Q: What does r2SCAN on r2SCAN+rVV10 geometries give for an N atom (in C8H12HfNO2; bonded to 2 C and Hf) of the adsorbed product of the step O-Hf(C5H5)(NMe2)2* + HCOOH → O-Hf(C5H5)(NMe2)(O2CH)* + HNMe2 (earlier: HfCp(NMe2)3 binds at O-H and loses NMe2 as HNMe2) on SiO2(101) (α-cristobalite, single SiOH: 4.9 nm⁻²) (surface coverage 0.61 nm⁻²) (remark: the product may have lower forms)?
A: The Bader atomic charge q(N) in the electronic ground state is -1.28 e, the Bader charge of N with the core hole (hole charge included) is -1.19 e and the gain in QTAIM electron population of the adsorbate due to the core hole (exaggerates the charge transfer) is 0.10.